SmRh3C in Pm-3m | r²SCAN | resistivity at 300 K: 22 μΩ cm
monoclinic AgAlTeS in Cc | r2SCAN+rVV10 | calculated least direct gap: 1.94 eV
SrHgSn in P63/mmc | r2SCAN+rVV10, with independent particles | film's extinction coefficient k at 248 nm: 1.93 | film's refractive index n at 248 nm: 1.44
orthorhombic Sc4Pd2In5 intermetallic in Pbam, (401) surface plane | r²SCAN | work function: 3.8 eV
tetragonal YZnAsO (001) in P4/nmm | r²SCAN | surface energy: 0.8 J/m2
monoclinic In4(P2S6)3 in P2_1/c | r2SCAN's bands fitted to HSE06's (with spin-orbit coupling) | band gap of the bands used, in HSE06 with spin-orbit coupling: 2.54 eV
monoclinic hafnium titanium carbide Hf5TiC5 in C2/m | r²SCAN | volume: 13 Å³/atom
monoclinic AgZn2GaSe2S2 in Cm | r2SCAN+rVV10 | magnetic moment: 0.0 μB/atom
K2PdC2 in P-3m1 | Boltzmann equation in r2SCAN | share of the lattice thermal conductivity that is tunnelling between modes at 300 K by the Boltzmann equation in r2SCAN: 4.00 % | ratio of the best direction's lattice thermal conductivity to the worst's at 300 K by the Boltzmann equation in r2SCAN: 7.39 | lattice thermal conductivity in its worst direction at 300 K by the Boltzmann equation in r2SCAN: 2.10 W/(m K) | mean width of the phonons, as a share of their frequency, in r2SCAN at 300 K: 3.3 % | mean lattice thermal conductivity in r2SCAN at 300 K: 6.57 W/(m K)
MgHgSe2 in Pmn21 | HSEsol | calculated least direct gap: 1.29 eV | calculated band gap with spin-orbit coupling: 1.23 eV | density: 5.87 g/cm³ | energy above competing phases: 22 meV/atom
orthorhombic lead gallium sulfide Pb2Ga2S5 in Pna2_1 | r²SCAN | magnetic moment: 0.0 μB/atom
triclinic Zr7O11N2 in P1 | r²SCAN | formation energy: -3.4 eV/atom
Pd2Te in Cmc21 | r2SCAN, with independent particles | film's extinction coefficient k at 365 nm: 2.15 | film's refractive index n at 365 nm: 2.35
rhombohedral lanthanum rhodium fluoride LaRhF6 (11-23) in R-3 | r²SCAN (remark: may be polar) | surface energy: 0.9 J/m2
Ni2SiO4 in Fd-3m | r2SCAN+U | density: 5.32 g/cm³ | energy above competing phases: -7 meV/atom [measured: density = 5.35 g/cm³ (spinel)]
cubic manganese hydride Mn4H7 in P-43m | Boltzmann equation in r2SCAN+rVV10 (remark: without scattering by electrons or spins; metallic, and in good metals electrons carry most of the heat; the lattice part leaves out scattering by electrons, so may be too high) | ratio of the best direction's lattice thermal conductivity to the worst's at 300 K by the Boltzmann equation in r2SCAN: 1.00 | lattice thermal conductivity in its worst direction at 300 K by the Boltzmann equation in r2SCAN: 35.18 W/(m K) | mean lattice thermal conductivity at 300 K by the Boltzmann equation in r2SCAN: 35.18 W/(m K) | mean lattice thermal conductivity in r2SCAN with dispersion forces at 300 K in grains of 20 nm: 9.64 W/(m K)